Computed values

With DFT-HSE06, we obtain for BaAgB3S6 (Cc, No. 9) an ion-clamped dielectric constant of 4.33, a refr. index of 2.08, a birefringence magnitude of 0.401, a reflectivity below the band gap of 0.123 and an electronic polarizability volume of 31.5 Å³ per formula unit. Calculations on BaLaZnNbO6 (P1, No. 1) with DFT-HSE06 yield an ion-clamped dielectric constant of 4.51, a refr. index of 2.12, a birefringence magnitude of 0.037, a reflectivity below the band gap of 0.129 and an electronic polarizability volume of 17.0 Å³ per formula unit.